r²SCAN predicts that U2AsON [P3m1, no. 156] has an average U Bader charge of 2.12 e, an average As Bader charge of -1.34 e, an average O Bader charge of -1.30 e and an average N Bader charge of -1.59 e.

r²SCAN gives Sc2Pd3Au2 [C2/m, no. 12] a mean imaginary dielectric constant ε₂ due to interband transitions at wavelengths of 800 to 2500 nm of 29.

r2SCAN+U predicts that Ag4CuF7 [P-1, no. 2] has an atomic volume of 14 Å³/atom.

r²SCAN gives Y4CuZn2Al [R-3m] a product of resistivity and electron mean free path along the least favourable axis of 16.6 ×10⁻¹⁶ Ω m².

r²SCAN gives Au3Sn2Ge [Cmc21] a PDOS(EF) of gold 5d orbitals per eV per atom of Au of 0.10, a PDOS(EF) of tin 5s orbitals per eV per atom of Sn of 0.081, a PDOS(EF) of tin 5p orbitals per eV per atom of Sn of 0.52, a PDOS(EF) of germanium 4s orbitals per eV per atom of Ge of 0.061 and a PDOS(EF) of germanium 4p orbitals per eV per atom of Ge of 0.51.

r²SCAN predicts that Cr2CoIr9 [P4/mmm, no. 123] has an absolute local spin moment on Cr including SOC of 2.37 Bohr magnetons, an absolute local spin moment on Co including SOC of 1.89 Bohr magnetons, an absolute local spin moment on Ir including SOC of 0.30 Bohr magnetons and a net spin magnetic moment including spin–orbit interaction of 0.42 μB per formula unit.

r2SCAN+rVV10 gives orthorhombic SiS2 [Ibam] a m*_DOS (electrons) of 1.5 m₀, an effective density of states at the conduction band edge at 300 K of 4.5e+19 cm^-3, an energy offset of the second conduction band from the first of 0.97 eV, a hole effective mass of 1.8 m₀, an effective hole mass for density of states calculations of 3.1 m₀ and an effective density of states in the valence band at 300 K of 1.4e+20 cm^-3.

r²SCAN gives bismuth stannate (Bi2Sn2O7) [Cc, no. 9] an average QTAIM atomic volume of Bi of 18.6 Å³, an average QTAIM atomic volume of Sn of 10.0 Å³ and an average QTAIM atomic volume of O of 13.9 Å³.